Calculated properties

r²SCAN+rVV10 run on TiN(001)/NbC(001) (rock salt type) interface finished: separation work = 1.29 J/m2, Wad (capped at 2γ_metal) = 1.29 J/m2, Young's contact angle = 106 deg, interface distance d_int = 2.48 Å
DFT (r2SCAN) run on Pt₂Sn₃ in contact with ZnO(0001̄) finished: areal energy density of the interface = 1.13 J/m2
r²SCAN+rVV10 with HSE06 band edges run on RuSi(100) (P2₁3)/PtS(001) (P4₂/mmc) finished: valence band offset Ev(film) − Ev(substrate) = 0.47 eV, conduction band offset Ec(film) − Ec(substrate) = -0.40 eV
r²SCAN+rVV10 with dielectric-dependent hybrid r²SCAN band edges run on MgGeP₂(110) (I4̄2d)/AgAlS₂(110) (I4̄2d) (remark: not checked against measurements) finished: valence band offset Ev(film) − Ev(substrate) = 1.10 eV, conduction band offset Ec(film) − Ec(substrate) = -0.44 eV